DFT results

| crystal | space group | functional | remark | ΔEf [eV atom⁻¹] |
|---|---|---|---|---|
| Ti4FeAl2O | P-3m1, No. 164 | LDA | doubtful: it includes the strain energy of another functional's geometry | -0.99 |
| In2Zn2O5 | P-3m1, No. 164 | TM | doubtful: it includes the strain energy of another functional's geometry | -1.43 |
| K3In2Br5 | I4/mmm | PBEsol | - | -1.39 |
| Mn3Pd | P-4m2, No. 115 | MACE-MPA-0 (machine-learned potential) | doubtful | 0.02 |
| SrRhIrGe2 | I-4m2, No. 119 | HSE06 | doubtful: it includes the strain energy of another functional's geometry | -0.86 |
| FeHf2Ga2 | P4/mbm, No. 127 | PET-OMat-S (machine-learned potential) | - | -0.35 |
| AlGaSSe2 | P4_3, No. 78 | PBEsol | - | -0.71 |
| Ru3Ir2Co5 | P3m1, No. 156 | PET-OMat-S (machine-learned potential) | - | 0.07 |
| Sc4Li3Zn | P4/mmm | r²SCAN | - | 0.06 |
| EuMg5 | P6/mmm | SevenNet-l3i5 (machine-learned potential) | - | -0.04 |
| Be8ZrTa3 | Fmmm, No. 69 | r²SCAN | - | -0.21 |
| MgSnO2 | Pmmn, No. 59 | revTPSS | doubtful: it includes the strain energy of another functional's geometry | -1.80 |